First-principles data

[rev-vdW-DF2] ordered ZrS₁.₂Te₀.₈ (space group No. 156): energy of formation = -1.38 eV per atom